Ti$_2$O$_3$F$_2$ [Immm, No. 71]; PBE0; ΔH$_f$ -3.4 eV atom⁻¹
SrGe$_2$O$_5$ [Cmce, No. 64]; r2SCAN; K$_0$ 123 GPa